DFT results

| Formula | Space group | Case | Theory | Result | observed |
|---|---|---|---|---|---|
| tetragonal Ca3V2O8 (tricalcium divanadate) | I4_122 | - | DFT (r2SCAN) | density 3.29 g/cm^3; ΔE vs. competing phases -17 meV atom⁻¹; atomization energy per atom 6.04 eV/atom | Ca3V2O8 (R3c): density 3.177 g/cm³ (X-ray density) |
| monoclinic RuNbO4(10-3) slab | P2_1/c | - | DFT (r2SCAN) | work function φ 5.1 eV | - |
| rhombohedral Ga5Al3GeO14 | R3 | - | DD-r2SCANH with spin-orbit coupling | energy by which the lowest direct gap exceeds the band gap with the DD-r2SCANH functional 0.08 eV | - |
| monoclinic BeAl4SbAs3Te | Cm | - | DFT (r2SCAN) | magnetization M 0.0 Bohr magnetons per atom | - |
| TlGeAsO6 | P-31c | - | r2SCAN+rVV10 | magnetization M 0.0 Bohr magnetons per atom | - |
| CdO2 | Pnnm | - | r2SCAN+rVV10 | cell volume per atom 13 Å³ per atom | - |
| Hf2Co3Ga | P63/mmc | (10-12) surface | RPBE | RPBE-calculated hydrogen adsorption energy ΔE_H* -0.68 eV; RPBE-calculated oxygen adsorption energy ΔE_O* -1.72 eV; hydrogen adsorption energy minus oxygen adsorption energy calculated with the RPBE functional 1.04 eV | - |
| cubic CeTh3O8 | I-43m | ion: Cu, by: interstitial, directions: 1 | r2SCAN (on a learned potential's structures, which DFT didn't relax again where its forces were small, with any size correction from that potential's own relaxations) | copper interstitial migration energy along the most favorable pathway 2.92 eV | - |